DFT results

PBEsol+DMFT predicts that hexagonal Li<sub>2</sub>Ni<sub>3</sub>Ba in P6/mmm, no. 191 has a largest persistent d-electron local moment in the paramagnet of 0.097 μ_B, a maximum instantaneous local moment of a d shell of 0.920 μ_B and a ratio of the quasiparticle effective mass to the band mass of 1.451.
PBEsol+DMFT predicts that monoclinic CrBiScCuO<sub>6</sub> in Cm, no. 8 has a largest persistent d-electron local moment in the paramagnet of 2.142 μ_B and a maximum instantaneous local moment of a d shell of 2.498 μ_B.
PBEsol+DMFT gives PtPd2 in Cmcm a largest persistent d-electron local moment in the paramagnet of 0.090 μ_B, a maximum instantaneous local moment of a d shell of 0.759 μ_B and a ratio of the quasiparticle effective mass to the band mass of 1.100.
PBEsol+DMFT gives tetragonal SnRuCa in P4/nmm, no. 129 a largest persistent d-electron local moment in the paramagnet of 0.042 μ_B, a maximum instantaneous local moment of a d shell of 1.412 μ_B and a ratio of the quasiparticle effective mass to the band mass of 1.117.
PBEsol+DMFT predicts that monoclinic Ni<sub>4</sub>Pt<sub>4</sub>FeMn in P2/m, no. 10 (remark: not the ground state) has a largest persistent d-electron local moment in the paramagnet of 3.579 μ_B and a maximum instantaneous local moment of a d shell of 3.734 μ_B.
PBEsol+DMFT predicts that tetragonal Cr<sub>2</sub>LaSiGeC in P4mm, no. 99 has a largest persistent d-electron local moment in the paramagnet of 0.987 μ_B, a maximum instantaneous local moment of a d shell of 2.162 μ_B and a ratio of the quasiparticle effective mass to the band mass of 2.044.
PBEsol+DMFT predicts that tetragonal MnN (manganese mononitride) in I4/mmm, no. 139 has a largest persistent d-electron local moment in the paramagnet of 3.267 μ_B and a maximum instantaneous local moment of a d shell of 3.523 μ_B.
PBEsol+DMFT predicts that cubic FeCrW<sub>2</sub> in Fm-3m, no. 225 (on the lattice of Ta2CrFe) has a largest persistent d-electron local moment in the paramagnet of 1.626 μ_B and a maximum instantaneous local moment of a d shell of 2.200 μ_B.
PBEsol+DMFT gives tetragonal MnCs<sub>2</sub>Cl<sub>4</sub>Br<sub>2</sub> in I4/mmm, no. 139 a largest persistent d-electron local moment in the paramagnet of 3.305 μ_B and a maximum instantaneous local moment of a d shell of 3.512 μ_B.
PBEsol+DMFT predicts that TiAgAl5 in P4/mmm has a largest persistent d-electron local moment in the paramagnet of 0.128 μ_B, a maximum instantaneous local moment of a d shell of 1.662 μ_B and a ratio of the quasiparticle effective mass to the band mass of 1.083.
PBEsol+DMFT predicts that tetragonal Mo<sub>2</sub>CaO<sub>4</sub> in I4<sub>1</sub>/amd, no. 141 has a largest persistent d-electron local moment in the paramagnet of 1.678 μ_B and a maximum instantaneous local moment of a d shell of 2.191 μ_B.
PBEsol+DMFT gives tetragonal VSb<sub>2</sub> (vanadium diantimonide) in I4/mcm, no. 140 a largest persistent d-electron local moment in the paramagnet of 0.502 μ_B, a maximum instantaneous local moment of a d shell of 1.950 μ_B and a ratio of the quasiparticle effective mass to the band mass of 1.410.
PBEsol+DMFT predicts that tetragonal Fe<sub>2</sub>Pb<sub>2</sub>OS<sub>2</sub>F<sub>2</sub> in I4/mmm, no. 139 (-1% biaxial strain in the (001) plane) has a largest persistent d-electron local moment in the paramagnet of 3.766 μ_B and a maximum instantaneous local moment of a d shell of 3.801 μ_B.
PBEsol+DMFT predicts that Ti2NbAl5 in Pmmm has a largest persistent d-electron local moment in the paramagnet of 0.112 μ_B, a maximum instantaneous local moment of a d shell of 1.727 μ_B and a ratio of the quasiparticle effective mass to the band mass of 1.126.
PBEsol+DMFT predicts that hexagonal Sn<sub>2</sub>AgTi<sub>6</sub> in P-62m, no. 189 has a largest persistent d-electron local moment in the paramagnet of 0.266 μ_B, a maximum instantaneous local moment of a d shell of 1.704 μ_B and a ratio of the quasiparticle effective mass to the band mass of 1.296.
PBEsol+DMFT gives MnFe2Co in I4/mmm a largest persistent d-electron local moment in the paramagnet of 1.179 μ_B, a maximum instantaneous local moment of a d shell of 2.369 μ_B and a ratio of the quasiparticle effective mass to the band mass of 2.216.
PBEsol+DMFT predicts that hexagonal Ga<sub>2</sub>Co<sub>3</sub>Sr in P6/mmm, no. 191 (on the lattice of SrIr3Ga2) has a largest persistent d-electron local moment in the paramagnet of 0.808 μ_B, a maximum instantaneous local moment of a d shell of 1.546 μ_B and a ratio of the quasiparticle effective mass to the band mass of 2.989.
PBEsol+DMFT gives tetragonal Pt<sub>4</sub>Ti<sub>3</sub> in I4/mmm, no. 139 (on the lattice of Ti3Cu4) a largest persistent d-electron local moment in the paramagnet of 0.109 μ_B, a maximum instantaneous local moment of a d shell of 1.609 μ_B and a ratio of the quasiparticle effective mass to the band mass of 1.084.
PBEsol+DMFT gives cubic GaRu<sub>3</sub> in Fm-3m, no. 225 a largest persistent d-electron local moment in the paramagnet of 0.867 μ_B, a maximum instantaneous local moment of a d shell of 1.766 μ_B and a ratio of the quasiparticle effective mass to the band mass of 1.925.
PBEsol+DMFT predicts that rhombohedral Zn<sub>3</sub>FeTa<sub>2</sub> in R-3m, no. 166 (on the lattice of Zr2FeZn3) has a largest persistent d-electron local moment in the paramagnet of 1.536 μ_B, a maximum instantaneous local moment of a d shell of 2.204 μ_B and a ratio of the quasiparticle effective mass to the band mass of 2.335.
PBEsol+DMFT predicts that B2 CoTi in Pm-3m, no. 221 has a largest persistent d-electron local moment in the paramagnet of 0.486 μ_B, a maximum instantaneous local moment of a d shell of 1.627 μ_B and a ratio of the quasiparticle effective mass to the band mass of 1.694.
PBEsol+DMFT predicts that Ti3C2Ga in P63/mmc has a largest persistent d-electron local moment in the paramagnet of 0.079 μ_B, a maximum instantaneous local moment of a d shell of 1.528 μ_B and a ratio of the quasiparticle effective mass to the band mass of 1.089.
PBEsol+DMFT predicts that cubic AlRuSr<sub>2</sub>O<sub>6</sub> in Fm-3m, no. 225 (remark: not the ground state) has a largest persistent d-electron local moment in the paramagnet of 2.296 μ_B and a maximum instantaneous local moment of a d shell of 2.622 μ_B.
PBEsol+DMFT gives tetragonal RhTiHf<sub>2</sub> in P4/mmm, no. 123 a largest persistent d-electron local moment in the paramagnet of 0.268 μ_B, a maximum instantaneous local moment of a d shell of 1.654 μ_B and a ratio of the quasiparticle effective mass to the band mass of 1.108.
PBEsol+DMFT predicts that Ag2CoSnS4 in I-42m (+1.6% biaxial strain in the (100) plane) has a largest persistent d-electron local moment in the paramagnet of 2.839 μ_B and a maximum instantaneous local moment of a d shell of 2.878 μ_B.
PBEsol+DMFT gives monoclinic VS (vanadium monosulfide) in Cm, no. 8 a largest persistent d-electron local moment in the paramagnet of 0.292 μ_B, a maximum instantaneous local moment of a d shell of 1.913 μ_B and a ratio of the quasiparticle effective mass to the band mass of 1.398.
PBEsol+DMFT predicts that Y2ZnFe3 in R-3m has a largest persistent d-electron local moment in the paramagnet of 1.155 μ_B, a maximum instantaneous local moment of a d shell of 2.081 μ_B and a ratio of the quasiparticle effective mass to the band mass of 2.831.
PBEsol+DMFT gives Mo2GeSi3 in P4/mmm a largest persistent d-electron local moment in the paramagnet of 0.073 μ_B, a maximum instantaneous local moment of a d shell of 1.682 μ_B and a ratio of the quasiparticle effective mass to the band mass of 1.059.
PBEsol+DMFT gives cubic Ir<sub>3</sub>V in Pm-3m, no. 221 a largest persistent d-electron local moment in the paramagnet of 0.168 μ_B, a maximum instantaneous local moment of a d shell of 1.816 μ_B and a ratio of the quasiparticle effective mass to the band mass of 1.093.
PBEsol+DMFT predicts that trigonal MoHfS<sub>3</sub>Te in P3m1, no. 156 has a largest persistent d-electron local moment in the paramagnet of 0.101 μ_B, a maximum instantaneous local moment of a d shell of 1.751 μ_B and a ratio of the quasiparticle effective mass to the band mass of 1.024.
PBEsol+DMFT gives tetragonal Al<sub>4</sub>NiCo in P4/mmm, no. 123 a largest persistent d-electron local moment in the paramagnet of 0.159 μ_B, a maximum instantaneous local moment of a d shell of 1.314 μ_B and a ratio of the quasiparticle effective mass to the band mass of 1.200.
PBEsol+DMFT predicts that orthorhombic GaV<sub>2</sub>ZrN in Cmcm, no. 63 has a largest persistent d-electron local moment in the paramagnet of 0.328 μ_B, a maximum instantaneous local moment of a d shell of 1.891 μ_B and a ratio of the quasiparticle effective mass to the band mass of 1.351.